Compound; Case; Theory; Remark; Result
hexagonal lanthanum oxide; defect pair of a substitutional germanium impurity at the lanthanum site and the oxygen vacancy, charge +1, on the O site with 4 La at 2.37 to 2.45 Å, atom: O with 5 La at 2.41 to 2.77 Å, 3.5 Å from the defect; PBEsol ΔSCF on r2SCAN geometries; such values missed their lab check; "O 1s BE shift referenced to the same crystallographic site in the pristine host -0.14 eV; O 1s core-level binding energy shift relative to the average over O sites in the perfect crystal -0.40 eV"
Al/Mo co-substituted rutile TiO2 (2 Al and 1 Mo per 16 f.u., each replacing one Ti); lowest-energy supercell configuration found, free of stress, orthorhombic Fmm2; LDA; not checked against measurements; theoretical band-gap energy 1.65 eV
step Ir(C8H12)* + O* → Ir(cyclo-CCH2CH2CHCHCH2CH2CH)* + OH* on Ir(100); cod: 1,5-cyclooctadiene; r2SCAN+rVV10//rev-vdW-DF2; the same calculation in rev-vdW-DF2 missed its lab check; Ea relative to separately adsorbed reactants 0.74 eV
elementary step Rh(CH2CHCH2)(CO)2* + O* ⟶ Rh(CH2CHCH)(CO)2* + OH* on O-precovered Rh(211) at 7.5 O per nm²; supercell area of 1.07 nm²; RPBE//rev-vdW-DF2; "the layer rearranges into a higher form than its reference, and a lower one may exist; it binds differently on the clean surface"; TS energy shift, covered minus clean surface, gas-referenced 2.65 eV